First-principles data

SrCaCu4O6 (Pmm2) / DFT-r2SCAN (remark: doubtful: it includes the strain energy of another functional's geometry) / alloy formation enthalpy from the Pmmn parent compounds SrCu2O3 and CaCu2O3: 2.889 meV atom⁻¹